r²SCAN run on ZnRu2YLa in No. 44 finished: shear modulus = 29.0 GPa, Young's modulus = 79.4 GPa, Poisson ratio = 0.37, density = 7.97 g/cm³, hydrostatic bulk modulus = 98.3 GPa, universal anisotropy index = 0.78
r²SCAN run on Al2InPd9 in No. 123 finished: plasma frequency = 5.00 eV, rms Fermi velocity = 4.47 ×10⁵ m/s, resistivity times mean free path = 10.6 ×10⁻¹⁶ Ω m², lowest plasma frequency = 4.81 eV, highest plasma frequency = 5.09 eV, resistivity times mean free path along best axis = 10.2 ×10⁻¹⁶ Ω m²
r²SCAN run on Sn3FeLa3 in No. 12 finished: log moment slope with log volume = 0.12, hydrostatic bulk modulus = 60.2 GPa
r²SCAN+rVV10 run on CsAgTe2 in C2/m finished: distance to the next valence band = 0.12 eV
r²SCAN run on CuTb2RbS4 in No. 63 (remark: 4f levels left out) finished: calculated band gap = 1.18 eV
r²SCAN run on Sc2CoPdGa4 in Amm2 finished: log moment slope with log volume = 3.90, hydrostatic bulk modulus = 113 GPa
r²SCAN run on ZnCuPt2Sc4 in No. 166 finished: shear modulus = 46.3 GPa, Young's modulus = 123 GPa, Poisson ratio = 0.33, density = 8.23 g/cm³, hydrostatic bulk modulus = 120 GPa, universal anisotropy index = 0.32
r²SCAN run on Pt2Ni7Ca3 in No. 166 finished: states at the Fermi level = 0.61 per eV per atom